Formula & Space group & Functional & Remark & Energy of formation [eV per atom] & measured \\
\hline
CdLi4N2 & R-3m & DFT (PBEsol) & - & -0.3 & - \\
WTaO4 & P-421m & DFT (r2SCAN) & - & -2.4 & - \\
ZnK2Se2 & Ibam & r2SCAN+D3(BJ) & - & -1.2 & - \\
AgAuScY & P4mm & PET-MAD-S 1.6 (machine-learned potential) & - & -0.6 & - \\
ordered Al0.25In0.75Te & Pm-3m & DFT (PBEsol) & - & -0.3 & - \\
Sn2Au2Sr & P21/m & BEEF-vdW & - & -0.5 & - \\
CdK2GeCl6 & R3 & AM05 & - & -1.3 & - \\
Ta2Hf & P-6m2 & SCAN & - & 0.2 & - \\
GaYO2S & P4mm & optB88-vdW & - & -2.7 & - \\
Sn2InPdBa & I4mm & hybrid DFT (HSE06) & - & -0.7 & - \\
SnAg2CuTe4 & I-42m & r2SCAN+rVV10 & - & -0.1 & - \\
AuCu4 & I4/m & DFT (PBEsol) & - & 0.0 & - \\
LuNi4Ge & F-43m & rMS-RPBEl & - & -0.4 & - \\
PbHg3Se2Te2 & Cm & DFT (PBEsol) & - & -0.2 & - \\
AgCu2AsTe4 & I-42m & DFT (PBEsol) & - & 0.0 & - \\
BeO & P63/m & SCAN & doubtful: it includes the strain energy of another functional's geometry & -3.0 & BeO (P63mc): formation enthalpy -610 kJ/mol (298 K) \\
ordered Cs2Se0.5S2.5 & Cm & PBEsol+SOC & doubtful: it includes the strain energy of another functional's geometry & -0.9 & - \\
ordered Mg0.5Cd0.5S & Cm & DFT (r2SCAN) & - & -1.2 & - \\
Ga4C3 & R-3m & DFT (r2SCAN) & - & 0.4 & - \\
Ga2MgS2Te2 & C2 & DFT (LDA) & - & -0.7 & - \\
BiCaO2Cl & P21/m & DFT (r2SCAN) & - & -2.2 & - \\
NbTiGe & P-62m & hybrid DFT (HSE06) & doubtful: it includes the strain energy of another functional's geometry & -0.7 & - \\
BaSrCa2Ge2 & Pmn21 & TPSS & doubtful: it includes the strain energy of another functional's geometry & -0.7 & - \\
HgZn5Te6 & C222 & PET-MAD-S 1.6 (machine-learned potential) & - & -0.5 & - \\
Bi2HgF8 & C2/m & WC & doubtful: it relaxed to a cell whose proportions differ from the given one's by over 8% & -2.3 & - \\
SrCaBi4O8 & Cm & rVV10 & - & -1.9 & - \\
Ge2SO3 & Cm & r2SCAN+rVV10 & - & -1.2 & - \\
ordered Ga0.6Al0.4As0.8Sb0.2 & R3m & hybrid DFT (HSE06) & - & -0.5 & - \\
CuIrTi & Cmcm & hybrid DFT (HSE06) & - & -0.5 & - \\
Ru2Rh3Al5 & P4/mmm & DFT (PBEsol) & - & -0.9 & - \\
CuMnIr2Mg8 & P422 & DFT (PBEsol) & not the ground state & -0.1 & - \\
Ir2VMo & P4/mmm & SCAN & - & -0.5 & - \\